Formula  Case  Functional  Remark  Result
anatase TiO2 with 1 In for Ti and 1 interstitial H in 8 formula units  lowest arrangement found, stress-free, space group Cm, the ideal anatase cell's axes a ≤ b  DFT-PBEsol  the same calculation in PBEsol on the r2SCAN+rVV10 structure missed its lab check  high-frequency dielectric constant along a 6.54; electronic dielectric constant ε_∞ along b 5.89; high-frequency dielectric constant along c 5.81
the gas-phase ion-pair formation e⁻ + GeHEt3 → GeEt3⁺ + H⁻ + e⁻  -  r2SCAN-D4//ωB97X-D3(BJ)  not checked against measurements  thermochemical threshold at 0 K 8.93 eV
one added water molecule (whole or as two hydroxyls) in amorphous In-Zn oxide (In:Zn = 2:1)  at a site beside a void where it rests at charge 0 as two hydroxyls, with O bonded to Zn at 2.00 Å, In at 2.17 Å, In at 2.56 Å, and O bonded to Zn at 1.93 Å, Zn at 1.98 Å, In at 2.55 Å  DFT-HSE06  a learned potential made the glass; not checked against measurements, and a related check on crystals missed; one site in one model  ΔE(molecule → 2 OH) -0.64 eV
ZrO2 (polar orthorhombic, No. 29) doped with Lu and Nb on 3.12% and 3.12% of the cation sites respectively  zero external stress, single Zr30LuNbO64 SQS cell, concerted ferroelectric switching via tetragonal geometry  r2SCAN+rVV10  -  mean anion displacement between the two polarization states, relative to the cations 0.575 Å; effective charge of an anion over its travel -1.97 e